DFT results

RPBE//rev-vdW-DF2 gives the reaction Ru(CH2CHCHCH2)(PhEt)* → Ru(cyclo[C(CH2CH2)CHCHCHCHCH])(CH2CHCHCH2)* + H* on Ru(10-15) precovered with 5.9 NH per nm² (1.69 nm² cell, PhEt: ethylbenzene) (remark: the layer rearranges into a higher form than its reference, and a lower one may exist; the barrier may be far too high, as the path may not begin at the reactant's lowest pose; the search may have missed a lower arrangement of the layer; the reactant is unbound in this method, so this means little) an E_TS − E_IS, with the adsorbed reactant as initial state of 1.59 eV.
RPBE//rev-vdW-DF2 gives the reaction Rh(Me-amd)(CO)2* → Rh(CH3NC(CH3)NCH2)(CO)2* + H* on Rh(111) precovered with 1.9 Me-amd per nm² (1.57 nm² cell, Me-amd: N,N'-dimethylacetamidinate) an E_TS − E_IS, with the adsorbed reactant as initial state of 1.22 eV and an energy of the activated complex relative to the reactant in the gas phase of 1.21 eV.
r2SCAN+rVV10//rev-vdW-DF2 gives the reaction Ir(CH2CHCH2)(CO)3* → Ir(CH2CHCH)(CO)3* + H* on Ir(111) precovered with 7.4 O per nm² (1.61 nm² cell) (remark: the same calculation in rev-vdW-DF2 missed its lab check on clean surfaces' barriers; a ligand is bound by another atom than usual; an adsorbed state may be short-lived; the barrier may be far too high, as the path may not begin at the reactant's lowest pose) an E_TS − E_IS, with the adsorbed reactant as initial state of 1.20 eV.
RPBE//rev-vdW-DF2 gives the decomposition of surface-bound MoO2I to surface-bound MoOI and O on Mo(110) already carrying 6.2 O adatoms per nm² (1.12 nm² surface supercell) (remark: the layer rearranges into a higher form than its reference, and a lower one may exist) an E_TS − E_IS, with the adsorbed reactant as initial state of 0.28 eV.